Calculated properties

lead magnesium cadmium chloride (PbMgCdCl6) (P-31c) | r²SCAN+rVV10 | hole mass (in the ab plane): 1.5 m_e | hole mass (along c): 0.83 m_e
C12H16N2O12 (P-1) | r²SCAN+rVV10 | hole mass (at 18° from a): 24 m_e | hole mass (at 11° from [1−1−1]): 46 m_e
silver vanadium oxide (AgVO3) (R-3) | r²SCAN | hole mass (in the ab plane): 2.1 m_e | hole mass (along c): 3.1 m_e
Tl2CaP2O6 (R-3m) | r²SCAN | hole mass (in the ab plane): 2.4 m_e | hole mass (along c): 0.53 m_e
sodium silver uranium selenide (Na2Ag2USe4) (C2/m) | r²SCAN | hole mass (along b): 0.59 m_e | hole mass (at 12° from the normal to the ab plane): 9.1 m_e | hole mass (at 12° from a): 20 m_e
C3H4Cl2CuN2S (P2_1/c) | r²SCAN+rVV10 | hole mass (along c): 9.7 m_e | hole mass (along b): 20 m_e | hole mass (normal to the bc plane): 40 m_e
lithium barium gallium oxide (LiBa2GaO4) (P2_1/m) | r²SCAN | hole mass (along b): 0.94 m_e | hole mass (at 2° from a): 7.4 m_e | hole mass (at 2° from the normal to the ab plane): 48 m_e
Ba3Yb2O5Cl2 (I4/mmm) | r²SCAN | hole mass (in the ab plane): 3.1 m_e